First-principles data

According to r2SCAN+U, NiNb2O6 (C2/m) has a m*_DOS (electrons) of 3.9 m0, a conduction band effective density of states Nc at 300 K of 1.9e+20 per cm³, a separation between the lowest conduction band and the next one of the same spin of 0.29 eV, a hole eff. mass of 2.1 m0, a hole density-of-states effective mass of 4.3 m0 and an effective density of states in the valence band at 300 K of 2.3e+20 per cm³.
According to r²SCAN, HoScO3 (Pnma) has a m*_DOS (electrons) of 4.5 m0, a conduction band effective density of states Nc at 300 K of 2.4e+20 per cm³, an energy offset of the second conduction band from the first of 0.00 eV, a hole eff. mass of 1.5 m0, a hole density-of-states effective mass of 2.0 m0 and an effective density of states in the valence band at 300 K of 7.2e+19 per cm³.